First-principles data

Q: What does PET-OMAD-S (machine-learned potential) give for RhCuAl2 (space group P4/mmm) (+1% biaxial strain in the (001) plane)?
A: The energy relative to the unstrained structure is 0.948 meV/atom and the mean in-plane stress (negative in compression) is 1.150 GPa.

Task: estimate the PBEsol result for MgZnBi4O12 (space group Pm) (-0.8% biaxial strain in the (001) plane).
Answer: energy relative to the unstrained structure 1.097 meV/atom and mean in-plane stress (negative in compression) -1.672 GPa

Q: What does AM05 give for ε-tantalum mononitride (space group #189) ((0001) plane strained biaxially by +3%)?
A: The energy relative to the unstrained structure is 43.16 meV/atom and the mean in-plane stress (negative in compression) is 19.36 GPa.

Task: estimate the PBE result for Au4In7Bi (space group #38) ((100) plane strained biaxially by +2.4%) (remark: doubtful).
Answer: energy relative to the unstrained structure 6.534 meV/atom

Q: What does SevenNet-0 (machine-learned potential) give for perovskite caesium cadmium fluoride (+2% (001) biaxial strain, out-of-plane dimension fixed)?
A: The energy relative to the unstrained structure is 5.679 meV/atom and the mean in-plane stress (negative in compression) is 2.259 GPa.

Q: What does rigid-ion Morse (force field) give for ordered BaZr0.5Ti0.5O3 (space group #123) ((100) plane strained biaxially by -0.5%)?
A: The energy relative to the unstrained structure is 0.762 meV/atom and the mean in-plane stress (negative in compression) is -1.784 GPa.

Task: estimate the PBEsol result for Pt3Zn3Sn2 (space group #187) ((0001) plane strained biaxially by +1.5%).
Answer: energy relative to the unstrained structure 3.492 meV/atom and mean in-plane stress (negative in compression) 2.071 GPa

Q: What does MACE-MPA-0 (machine-learned potential) give for LuScTa2O8 (space group P2) (+1.6% biaxial strain in the (001) plane, other dimensions held)?
A: The energy relative to the unstrained structure is 7.018 meV/atom and the mean in-plane stress (negative in compression) is 5.529 GPa.

Task: estimate the MACE-MPA-0 (machine-learned potential) result for Y2CoGa8 (space group P4/mmm) (+2% uniaxial strain along [001]).
Answer: energy relative to the unstrained structure 2.338 meV/atom and uniaxial tensile stress (negative in compression) 2.025 GPa

Task: estimate the PET-OMat-S (machine-learned potential) result for RhPt2Pd2Au3 (space group #10) ((001) plane strained biaxially by -2%).
Answer: energy relative to the unstrained structure 11.07 meV/atom and mean in-plane stress (negative in compression) -5.762 GPa

Q: What does PET-OMat-S (machine-learned potential) give for CrWN2 (space group #187) ((0001) plane strained biaxially by -1%)?
A: The energy relative to the unstrained structure is 3.488 meV/atom and the mean in-plane stress (negative in compression) is -5.878 GPa.

Task: estimate the PBE result for dimagnesium silicate (space group #227) ([001], [110] shear strain component = +1.8%).
Answer: energy relative to the unstrained structure 1.261 meV/atom and shear stress component 2.255 GPa

Task: estimate the PBEsol result for PdCoOS (space group #160) (ε = +2.4% along [0001], all other strain components zero).
Answer: energy relative to the unstrained structure 10.38 meV/atom and uniaxial tensile stress (negative in compression) 10.84 GPa

Task: estimate the PBEsol result for yttrium(III) chloride (space group #176) (under uniaxial strain of -0.8% in the [0001] direction).
Answer: energy relative to the unstrained structure 0.143 meV/atom and uniaxial tensile stress (negative in compression) -0.283 GPa

Task: estimate the RPBE result for B1 yttrium mononitride (under uniaxial strain of -1.6% in the [110] direction).
Answer: energy relative to the unstrained structure 3.400 meV/atom and uniaxial tensile stress (negative in compression) -4.619 GPa

Task: estimate the r2SCAN result for LiCaGaAs2 (space group #156) (-3.6% (0001) biaxial strain, out-of-plane dimension fixed).
Answer: energy relative to the unstrained structure 25.42 meV/atom and mean in-plane stress (negative in compression) -5.742 GPa

Task: estimate the PET-MAD-S 1.6 (machine-learned potential) result for B1 aluminium nitride ((111) plane strained biaxially by -1.6%).
Answer: energy relative to the unstrained structure 9.101 meV/atom and mean in-plane stress (negative in compression) -11.34 GPa

Q: What does SevenNet-l3i5 (machine-learned potential) give for GeZrO4 (space group #11) (under uniaxial strain of +2% in the [010] direction)?
A: The energy relative to the unstrained structure is 2.288 meV/atom and the uniaxial tensile stress (negative in compression) is 2.994 GPa.

Q: What does SevenNet-l3i5 (machine-learned potential) give for a 2D form of MoVS4 (uniaxial ΔL/L0 = -0.8% along the in-plane direction orthogonal to a shortest lattice vector)?
A: The energy relative to the unstrained structure is 0.555 meV/atom and the σ2D (uniaxial, tensile positive) is -0.740 N/m.

Task: estimate the PBEsol result for PdNiGe2 (space group #11) (under uniaxial strain of -2.25% in the [010] direction) (remark: doubtful).
Answer: energy relative to the unstrained structure 2.110 meV/atom

Q: What does PBE give for 4H-carborundum (space group #186) ((0001) plane strained biaxially by +1.6%)?
A: The energy relative to the unstrained structure is 9.305 meV/atom and the mean in-plane stress (negative in compression) is 8.679 GPa.

Q: What does PET-MAD-S 1.6 (machine-learned potential) give for ZnIn2SiO6 (space group #148) ((0001) plane strained biaxially by +2%)?
A: The energy relative to the unstrained structure is 11.35 meV/atom and the mean in-plane stress (negative in compression) is 8.476 GPa.

Task: estimate the PET-OMAD-S (machine-learned potential) result for B2 ZrRu ((001) plane strained biaxially by -2.4%).
Answer: energy relative to the unstrained structure 22.07 meV/atom and mean in-plane stress (negative in compression) -8.770 GPa

Q: What does PET-MAD-S 1.6 (machine-learned potential) give for ScCu2 (space group #139) ((001) plane strained biaxially by +0.8%)?
A: The energy relative to the unstrained structure is 0.829 meV/atom and the mean in-plane stress (negative in compression) is 1.114 GPa.

Q: What does PBEsol give for Mg4Se3Te (space group Cm) (-1.5% biaxial strain in the (001) plane)?
A: The energy relative to the unstrained structure is 2.341 meV/atom and the mean in-plane stress (negative in compression) is -0.890 GPa.

Task: estimate the SevenNet-0 (machine-learned potential) result for ordered Sn0.5Si0.5O2 (space group #65) ((001) plane strained biaxially by -1%).
Answer: energy relative to the unstrained structure 2.516 meV/atom and mean in-plane stress (negative in compression) -3.963 GPa

Task: estimate the PBEsol result for ordered Hg0.25Cd0.75S0.5Se0.5 (space group #156) ((0001) plane strained biaxially by +2%).
Answer: energy relative to the unstrained structure 5.435 meV/atom and mean in-plane stress (negative in compression) 1.728 GPa

Q: What does PET-OMAD-S (machine-learned potential) give for FeSeS (space group #31) ((100) plane strained biaxially by -2.4%)?
A: The energy relative to the unstrained structure is 17.22 meV/atom and the mean in-plane stress (negative in compression) is -8.457 GPa.

Task: estimate the PBEsol result for silver bismuth disulfide (space group #166) (under uniaxial strain of +1.2% in the [11-20] direction).
Answer: energy relative to the unstrained structure 0.623 meV/atom and uniaxial tensile stress (negative in compression) 0.802 GPa

Task: estimate the PBEsol result for Mg3As2 (space group Pn-3m) (+2.4% biaxial strain in the (001) plane, other dimensions held).
Answer: energy relative to the unstrained structure 9.893 meV/atom and mean in-plane stress (negative in compression) 2.685 GPa

Q: What does GFN1-xTB (tight binding) give for ordered Ge0.625Si0.375 (space group #156) ((0001) plane strained biaxially by +2.4%)?
A: The energy relative to the unstrained structure is 12.38 meV/atom and the mean in-plane stress (negative in compression) is 3.366 GPa.

Q: What does PET-OMat-S (machine-learned potential) give for NiPtF6 (space group #148) (+1.5% (0001) biaxial strain, out-of-plane dimension fixed)?
A: The energy relative to the unstrained structure is 1.186 meV/atom and the mean in-plane stress (negative in compression) is 0.965 GPa.